Computed values

We ran LAK ΔSCF on r²SCAN geometries on an O atom (of a hydroxyl; neighbours Ga at 1.90 Å (which has 4 O), Zn at 2.20 Å (4 O), In at 2.34 Å (6 O); H at 0.979 Å; 0.98 Å from the defect) at two interstitial H from a split H2 (charge 0; as one H on metal and a hydroxyl; the metals nearest to either H are Zn at 1.6 Å, Zn at 1.9 Å, Ga at 2.3 Å, Zn at 2.5 Å and In at 2.7 Å) in amorphous indium gallium zinc oxide with an atomic ratio of In:Ga:Zn = 3:1:2 (remark: a learned potential made the glass; includes a lasting rearrangement of the glass) and found that its oxygen 1s core-level binding energy minus its mean value in the film without defects is 2.59 eV.
We ran ωB97M-V//ωB97X-D3(BJ) on the gas-phase reaction HfF4 + HBr → HfBrF3 + HF and found that its Eckart transmission coefficient for the highest-energy transition state at 100 °C is 1, its Eckart transmission coefficient for the highest-energy transition state at 200 °C is 1, its Eckart transmission coefficient for the highest-energy transition state at 300 °C is 1 and its Eckart transmission coefficient for the highest-energy transition state at 400 °C is 1.